Experiment gives Cu2CdGeS4 (orthorhombic, Pmn21) a band gap of 2.05 eV. Experiment gives Cu2CdGeS4 (wurtz-stannite, Pmn21) a band gap of 2.0 eV (300 K, average or recommended value). Cu2CdGeS4 (space group Pc) was studied in HSE06 hybrid DFT, where its theoretical min. direct gap equals 1.70 eV and its theoretical energy gap including spin-orbit interaction equals 1.70 eV.

Bi incorporated on the Si sublattice (Bi_Si) in moganite (SiO2) was studied in r2SCAN, against HSE06's band edges, where its EA − EV equals 3.95 eV, its deepest defect level measured from the nearest band edge equals 3.82 eV, its defect emission peak energy equals 2.69 eV and its classical capture barrier equals 1.61 eV.